DFT results

Task: estimate the HSE06+D3(BJ) result for trigonal TiZrHfTe6 [No. 156].
Answer: mean density of states in a window of roughly ±0.4 eV centred on EF 0.216 states/eV per atom

Task: estimate the DFT-LDA result for SrAuP [P-6m2].
Answer: mean density of states in a window of roughly ±0.4 eV centred on EF 0.236 states/eV per atom

Task: estimate the DFT (PBEsol) result for substitutional Pb on the In site (next to 4 In and 2 Se) in monoclinic In2Se (indium(I) selenide) [No. 12] (1 of 16 replaced).
Answer: mean density of states in a window of roughly ±0.4 eV centred on EF 0.244 states/eV per atom

Q: What does BEEF-vdW give for hexagonal AlNi3Nb2 [No. 194]?
A: The mean density of states in a window of roughly ±0.4 eV centred on EF is 1.334 states/eV per atom.

Q: What does r2SCAN meta-GGA give for a neutral H interstitial defect in rhombohedral Nb3C2 [No. 167] (40-atom supercell)?
A: The mean density of states in a window of roughly ±0.4 eV centred on EF is 0.412 states/eV per atom.

Q: What does r²SCAN+SOC give for substitutional W on the Hf site in rhombohedral Pd4HfSc3 [No. 166] (1 of 4 replaced)?
A: The mean density of states in a window of roughly ±0.4 eV centred on EF is 0.719 states/eV per atom.

Q: What does HSE06 hybrid DFT give for neutral antisite Mg on the Sc sublattice in rhombohedral Sn2Pd4ScMg [No. 166] (32-atom supercell)?
A: The mean density of states in a window of roughly ±0.4 eV centred on EF is 0.325 states/eV per atom.

Task: estimate the r²SCAN+SOC result for substitutional Se on the P site in tetragonal ordered CaNi2P0.5As1.5 [No. 115] (1 of 4 replaced).
Answer: mean density of states in a window of roughly ±0.4 eV centred on EF 0.555 states/eV per atom

Q: What does DFT (PBEsol) give for substitutional Ga on the Si site (site 3 of 5) in trigonal Ge2Si5C5 [No. 156] (1 of 20 replaced)?
A: The mean density of states in a window of roughly ±0.4 eV centred on EF is 0.127 states/eV per atom.

Q: What does DFT (PBEsol) give for tetragonal Al5Ag3 [No. 115]?
A: The mean density of states in a window of roughly ±0.4 eV centred on EF is 0.367 states/eV per atom.

Task: estimate the HSE06 hybrid DFT result for substitutional Lu on the Nb site (12-fold site) in tetragonal Nb5Se4 [No. 87] (1 of 15 replaced).
Answer: mean density of states in a window of roughly ±0.4 eV centred on EF 0.439 states/eV per atom

Q: What does rVV10 give for neutral antisite Ti on the I sublattice in orthorhombic TiBr2I [No. 40] (32-atom supercell)?
A: The mean density of states in a window of roughly ±0.4 eV centred on EF is 0.766 states/eV per atom, the spin polarization P close to the Fermi level is 25.56 % and the maximum site-projected spin moment is 0.465 μ_B.

Q: What does rev-vdW-DF2 give for substitutional Bi on the Ge site in hexagonal ordered Mg2IrGe0.5Si0.5 [No. 187] (1 of 4 replaced)?
A: The mean density of states in a window of roughly ±0.4 eV centred on EF is 0.224 states/eV per atom.

Q: What does MN12-SX give for tetragonal Ni2ZrSi2 [No. 139]?
A: The mean density of states in a window of roughly ±0.4 eV centred on EF is 0.393 states/eV per atom.

Task: estimate the optPBE-vdW result for substitutional Re on the Mn site in tetragonal In2AgMnTe4 [No. 121] (1 of 4 replaced).
Answer: mean density of states in a window of roughly ±0.4 eV centred on EF 0.371 states/eV per atom, spin polarization P close to the Fermi level -26.31 %, cell spin magnetic moment 14.02 μ_B and maximum site-projected spin moment 4.121 μ_B

Q: What does r²SCAN+SOC give for tetragonal Ru2SrP2 [No. 139]?
A: The mean density of states in a window of roughly ±0.4 eV centred on EF is 0.326 states/eV per atom.

Task: estimate the r²SCAN+D3(BJ)-ATM+SOC result for cubic InPd3 [No. 221].
Answer: mean density of states in a window of roughly ±0.4 eV centred on EF 0.707 states/eV per atom

Q: What does HSE06 hybrid DFT give for orthorhombic TiSb2P2 [No. 38]?
A: The mean density of states in a window of roughly ±0.4 eV centred on EF is 0.342 states/eV per atom, the Hill shear modulus is 30.92 GPa, the polycrystalline Young's modulus (Hill) is 82.30 GPa, the maximum zone-centre phonon frequency ω_max of the modelled cell is 335.6 cm-1, the Poisson's ratio from the Hill-averaged bulk and shear moduli is 0.331 and the longitudinal acoustic velocity (polycrystalline average) is 4.691 km s⁻¹.

Q: What does r2SCAN meta-GGA give for neutral antisite Zn on the Sc sublattice in tetragonal Zn3Pt4ScSr2 [No. 115] (40-atom supercell)?
A: The mean density of states in a window of roughly ±0.4 eV centred on EF is 0.370 states/eV per atom.

Q: What does r²SCAN+rVV10 give for a neutral Fe vacancy defect (site 3 of 4) in monoclinic Ni7Co5Fe4 [No. 10] (32-atom supercell)?
A: The mean density of states in a window of roughly ±0.4 eV centred on EF is 0.712 states/eV per atom, the spin polarization P close to the Fermi level is -62.82 %, the cell spin magnetic moment is 48.4 μ_B and the maximum site-projected spin moment is 3.088 μ_B.

Q: What does HSE06 hybrid DFT give for substitutional Y on the Zr site in trigonal ZrB2 (zirconium diboride) [No. 164] (1 of 18 replaced)?
A: The mean density of states in a window of roughly ±0.4 eV centred on EF is 0.062 states/eV per atom.

Task: estimate the DFT (PBEsol) result for a neutral Pt vacancy defect in hexagonal AuPt [No. 194] (48-atom supercell).
Answer: mean density of states in a window of roughly ±0.4 eV centred on EF 0.742 states/eV per atom

Task: estimate the MS1 result for ScFe2Pt9 [P4/mmm] (remark: not the ground state).
Answer: mean density of states in a window of roughly ±0.4 eV centred on EF 0.751 states/eV per atom, spin polarization P close to the Fermi level -8.13 % and maximum site-projected spin moment 3.579 μ_B

Task: estimate the r2SCAN meta-GGA result for substitutional Br on the Te site (7-fold site) in orthorhombic Sc7Si2Te2 [No. 44] (1 of 6 replaced).
Answer: mean density of states in a window of roughly ±0.4 eV centred on EF 0.885 states/eV per atom